crystal; symmetry; system; functional; remark; result; measured
orthorhombic SrGeOSe2; P212121; (100) slab, 4.6 Å slab; HISS; -; calculated energy band gap 3.8 eV; bulk SrGeOSe2 (orthorhombic, P212121): band gap = 3.16 eV
orthorhombic Cd2Zn5HgS2Te6; Amm2; -; PBEsol; -; electron effective mass 0.07 mₑ; -
hexagonal Ga2S3; -; point defect Co_Ga (site 1 of 2), 1 out of 12; r2SCAN; -; substitution energy E_sub 1.8 eV; -
rhombohedral Mg2Zn3Se2Te3; R3m; (11-20) slab, 4.3 Å slab; HSE06; -; calculated direct band gap 3.025 eV; -
hexagonal WAl5; P6322; point defect Ge_Al (site 1 of 3), 1 out of 40; r²SCAN+SOC; -; density of states within about 0.4 eV of the Fermi energy 0.193 states/eV per atom; -
tetragonal ordered Sn0.25Ge0.75; I-42d; point defect V_Ge⁰ (next to 2 Ge and 2 Sn), 32-atom cell, Ge-rich growth conditions; PBEsol; -; energy of formation 1.8 eV; -
tetragonal La3ScZn4; P4/mmm; (110) slab, 7.4 Å slab; HSE06; doubtful: it includes the strain energy of another functional's geometry; γ_surf 0.9 J/m²; -
monoclinic In3GaSbAs3; Pm; -; PET-MAD-S 1.6 (machine-learned potential); -; "Voigt–Reuss–Hill shear modulus 20.19 GPa; Young's modulus (Voigt–Reuss–Hill average) 44.99 GPa; maximum phonon frequency at Γ (simulation cell) 239.4 cm-1; VRH Poisson's ratio 0.114; Vickers hardness (empirical model) 3.048 GPa; isotropic aggregate VP 2.907 km s⁻¹"; -
orthorhombic FeNiGa6; Pmn21; -; MACE-MPA-0 (machine-learned potential); -; "Voigt–Reuss–Hill shear modulus 45.71 GPa; Young's modulus (Voigt–Reuss–Hill average) 116.7 GPa; maximum phonon frequency at Γ (simulation cell) 297.0 cm-1; alloy formation enthalpy from the P42/mnm parent compounds NiGa3 and FeGa3 -7.697 meV/atom; VRH Poisson's ratio 0.277; isotropic aggregate VP 4.639 km s⁻¹"; -
Hf2Au8Zn; Immm; -; SevenNet-0 (machine-learned potential); -; volume 19 Å³ per atom; -
monoclinic SrZrAs2O8; C2/m; -; PBEsol; -; calculated energy band gap 3.4 eV; -
BaLaMg5Si3; Imm2; -; r2SCAN; -; volume 24 Å³ per atom; -
Ba2TiSnO6; Fm-3m; neutral H interstitial, 40-atom cell; PBEsol+DMFT; -; "largest lasting magnetic moment of any d shell in the paramagnetic regime 0.959 μB; largest instantaneous d-shell magnetic moment 1.397 μB"; -
rhombohedral Y8Si3Te3Se; R-3m; point defect Se_Si⁰, 30-atom cell, chemical potentials of the pure elements; r2SCAN; -; energy of formation -2.3 eV; -
hexagonal K6InTe4Cl; P63mc; -; HSE06; -; "calculated maximum gap around the Fermi energy 2.855 eV; calculated E_LUMO − E_HOMO 2.855 eV"; -
MnPd6In; P4/mmm; neutral Pd-on-In antisite, 32-atom cell; LDA (VWN); -; "density of states within about 0.4 eV of the Fermi energy 1.003 states/eV per atom; spin polarization near the Fermi level 4.56 %; net spin magnetic moment per cell 17.68 μB; largest local spin magnetic moment μ_spin 3.836 μB"; -
trigonal CsMnBiCl6; P312; (11-20) slab, 13.7 Å slab; r2SCAN; -; net magnetic moment μ 0.6 μ_B/atom; -
cubic LaScGa2; Fm-3m; point defect Sc_La⁰, cell size N_atoms = 32; PBEsol; -; density of states within about 0.4 eV of the Fermi energy 0.626 states/eV per atom; -
MgCdTe2; R3m; Ga substituting for Mg (site 1 of 2), 1 in 8; r2SCAN; doubtful: the moment doesn't fit the electron count, so bands are partly filled on this k-mesh; "net spin magnetic moment per cell 0.556 μB; largest local spin magnetic moment μ_spin 0.144 μB"; -
Ba2AuSi; R3m; neutral Au vacancy, 28-atom cell; r²SCAN+SOC; -; density of states within about 0.4 eV of the Fermi energy 0.648 states/eV per atom; -
CsO2Cl; Cmcm; -; SOGGA; -; calculated energy band gap 2.3 eV; -
CaAl2Si2-type BaMg2As2; P-3m1; (11-20) surface, 8.9 Å film; HSE06; -; VBM depth below vacuum 4.4 eV; -
rhombohedral Co2AgSn4; R-3m; (10-11) slab, 7.1 Å slab; HISS; -; calculated energy band gap 0.0 eV; -
Ga4AlP3Sb2; Cm; (010) surface, 6.1 Å film; r2SCAN; -; calculated direct band gap 0.800 eV; -